When Sn segregant at the Ta-terminated Cu(111)/WC-type TaN(0001) coincidence interface (solute coverage 1 atom per 0.66 nm², 4:3 coincidence cell, 30° rotation, TaN strained -0.6% and -0.6%) is calculated with r2SCAN (remark: this method missed its lab check; an idealized interface, with no sites tried inside the TaN; the host has moments that may be an artifact; the conductor would break within itself first), the Rice-Wang strengthening energy per solute atom (positive = strengthening, negative = embrittling), solute remaining on the TaN surface is -1.50 eV and the change in interfacial work of separation ΔW_sep per area, solute on the TaN side after fracture is -0.36 J m-2.
When dissociative attachment (e + AlI → Al + I⁻, gas phase) is calculated with CCSD(T)//ωB97X-D3(BJ) (remark: not checked against measurements), the thermochemical reaction threshold ΔE(0 K) is 0.68 eV.
When a phosphorus-on-gallium substitution (PGa) in beta-Ga2O3 (C2/m) (+2 charge state, 4-fold coordinated Ga site, Cs symmetry) is calculated with RPBE at r²SCAN's lattice, the interatomic distance d_P–O from the defect P, averaged over 4 adjacent O atoms is 1.570 Å.
When the tetragonal polymorph of HfO2 (P42/nmc) with 6.25% of its cation sites taken by Al and 6.25% by Nb (epitaxial constraint: polar phase (001), biaxial strain +2%, orientation of lowest energy for this phase, 1 SQS, Hf28Al2Nb2O64) is calculated with r²SCAN+rVV10 (remark: the tetragonal cell is distorted, and is tetragonal only on average), the density is 9.573 g/cm^3 and the effective polar phonon frequency ω_eff is 282 cm-1.
We ran r²SCAN-D4//ωB97X-D3(BJ) on the gas-phase dissociative electron attachment e⁻ + InMe2(GeH3) → InMe(GeH3) + CH3⁻ (remark: not checked against measurements) and found that its thermochemical reaction threshold ΔE(0 K) is 2.52 eV.
We ran r2SCAN on an O atom (bonded to 2 Ga and 1 Zn; 3.89 Å from the defect) at interstitial H (charge -1; as H on metal; nearest metals In at 2.0 Å, In at 2.1 Å, In at 2.3 Å, Zn at 2.8 Å and Ga at 3.4 Å) in amorphous oxide with a metal composition of In:Ga:Zn = 5:1:3 (remark: such values missed their lab check; a learned potential made the glass; usually not the lowest form at this charge) and found that its ¹⁷O quadrupole coupling C_Q (eQV_zz/h) is 4.11 MHz and its quadrupolar asymmetry parameter ηQ is 0.55.
When a Ga atom (bonded to 4 O; 3.56 Å from the defect) at an O vacancy holding two H (charge +2; as one H on metal and a hydroxyl; the missing O was bonded to 2 In and 1 Zn; nearest metals In at 2.1 Å, Zn at 2.1 Å, In at 2.2 Å, Ga at 2.9 Å and Zn at 3.4 Å) in amorphous phase of InGaZnO4 (3 K/ps quench) is calculated with LAK on r²SCAN geometries (remark: such values missed their lab check; a learned potential made the glass), the ⁷¹Ga quadrupolar coupling constant C_Q is 20.7 MHz.
When a surface Si atom (bonded to O and 3 C; 1.4 Å below the surface's top heavy atom; one of 4 alike) of SiO2(101) (α-cristobalite, OSiMe3: 2.4 nm⁻², OH: 2.4 nm⁻²) is calculated with PBEsol ΔSCF on r²SCAN+rVV10 geometries (remark: its lab check passed, but had no case like this; one of several forms of this termination), the EB(Si 2p3/2) (E_vac = 0, calibrated to one experimental line) is 105.64 eV and the Si 2p3/2 binding energy shift relative to the substrate peak is -1.95 eV.
We ran HISS on a Si dangling bond (backed by two Ge and one O) with added H near the interface of HfO2/SiO2 on Si0.75Ge0.25(001) strained to Si (0.4-Å depth in Si0.75Ge0.25 relative to interface 4, where the lower (001) face of Si0.75Ge0.25 meets SiO2) (remark: one site in one model; shallow levels aren't counted; a lower structure may be missing) and found that its charge state with the lowest formation energy at every Fermi level in the Si0.75Ge0.25 gap is 0.00 e.
We ran r²SCAN-D4//ωB97X-D3(BJ) on gaseous SiF2(OH) (name: difluoro(hydroxo)silicon) (remark: not checked against measurements) and found that its vertical IE is 9.78 eV, its adiabatic IP is 8.36 eV, its vertical electron affinity is 1.03 eV, its adiabatic electron affinity is 1.79 eV and its anion vertical detachment energy is 2.68 eV.
When a phosphorus-on-boron substitution (PB) in zinc blende BN (charge state 0, 1×10²⁰ defects per cm³) is calculated with r²SCAN + T-matrix and Boltzmann transport (remark: this method missed its lab check), the lattice thermal conductivity at 300 K with a boundary scattering length of 20 nm is 53.1 W/mK, the lattice thermal conductivity at 300 K with a boundary scattering length of 100 nm is 120 W/mK and the lattice thermal conductivity at 300 K with a boundary scattering length of 1000 nm is 214 W/mK.
We ran unimolecular rate theory on ωB97M-V//PBE0-D3(BJ) on gaseous Al(EtCp)Cl2 (10 Pa in 100 Pa of N2) (remark: this method missed its lab check on main-group rates) and found that its lg(k_upper / s⁻¹) at 100 °C, one-step unimolecular decomposition, sum over channels is -15.3, its lg(k_upper / s⁻¹) at 200 °C, one-step unimolecular decomposition, sum over channels is -9.3, its lg(k_upper / s⁻¹) at 300 °C, one-step unimolecular decomposition, sum over channels is -5.4, its lg(k_upper / s⁻¹) at 400 °C, one-step unimolecular decomposition, sum over channels is -2.6 and its lower-limit temperature for total one-step unimolecular decomposition at 0.01 s⁻¹ is 425 °C.
We ran LAK on r²SCAN geometries on an O atom (bonded to 3 In and 1 Zn at 2.00 to 2.22 Å) in amorphous In-Ga-Zn oxide (In:Ga:Zn = 2:2:1) (defect-free, quenched sample 7) (remark: such values missed their lab check; a learned potential made the glass) and found that its ¹⁷O quadrupole coupling C_Q (eQV_zz/h) is -1.70 MHz.
We ran optB88-vdW//rev-vdW-DF2 on cyclo[C(CH2CH3)(SiCl3)CHCHCHCH]* → cyclo[C(CH2CH3)(SiCl2)CHCHCHCH]* + Cl* on Ni/Si-terminated NiSi(111) (remark: the same calculation in rev-vdW-DF2 missed its lab check) and found that its forward barrier Ea,fwd, referenced to the adsorbed reactant is 1.22 eV and its TS energy vs. gas-phase reactant is -0.53 eV.
We ran r²SCAN-D4//ωB97X-D3(BJ) on the gas-phase dissociation SbCl2(NHMe) → SbCl2 + NHMe (remark: not checked against measurements) and found that its 0 K bond dissociation energy is 2.43 eV.
We ran LC-ωPBE-D3(BJ)/SMD//B3LYP-D4 on the reaction of Si(CH3)3(OSiF3) with HF in water to give Si(OH)(CH3)3 and SiF4 (purely implicit solvation in pure water, undissociated molecules at 1 M) (remark: checked against only a few measurements; the continuum hydrates HF too weakly) and found that its ΔG_rxn at 25 °C is 5.7 kJ mol⁻¹.